Calculated properties

## amorphous SiO₂ dried to 1.4 free OH per nm², with strained Si atoms exposed, tetrakis(dimethylamido)hafnium adsorbed on a full inhibitor layer of butanethiol (bound by BuSH → C4H9S* + H*; 0.7 per nm²), 1.45 nm² cell
transition-state theory on HSE06-D3(BJ)//r2SCAN+rVV10 results
remark: not checked against measurements; one patch of a glass that a learned potential made; the slab has a lower form; with estimated vibrations
molecular desorption activation energy from the local Arrhenius slope at 250 °C: 2.02 eV
log10(k_des/s⁻¹) for molecular desorption at 150 °C: 0.4
log10(k_des/s⁻¹) for molecular desorption at 250 °C: 5.0
log10(k_des/s⁻¹) for molecular desorption at 350 °C: 8.1